Q: What does r2SCAN + SOC give for valence-band holes in barium tetraphosphate (Ba3P4O13) (space group P-1, no. 2) (remark: The holes are so heavy that they may hop rather than move in bands, which the calculation assumes)?
A: The thermoelectric power (TEP) at 300 K with doping of 1e+18 per cubic centimetre is 725 μV K⁻¹, the thermoelectric power (TEP) at 300 K with doping of 1e+19 per cubic centimetre is 526 μV K⁻¹, the thermoelectric power (TEP) at 300 K with doping of 1e+20 per cubic centimetre is 327 μV K⁻¹ and the thermoelectric power (TEP) at 300 K with doping of 1e+21 per cubic centimetre is 119 μV K⁻¹.

Task: estimate the HSE06 + SOC result for valence-band holes in BaMgO2 (barium magnesium oxide) (space group P4/nmm, no. 129).
Answer: thermoelectric power (TEP) at 300 K with doping of 1e+18 per cubic centimetre 776 μV K⁻¹, thermoelectric power (TEP) at 300 K with doping of 1e+19 per cubic centimetre 577 μV K⁻¹, thermoelectric power (TEP) at 300 K with doping of 1e+20 per cubic centimetre 379 μV K⁻¹ and thermoelectric power (TEP) at 300 K with doping of 1e+21 per cubic centimetre 180 μV K⁻¹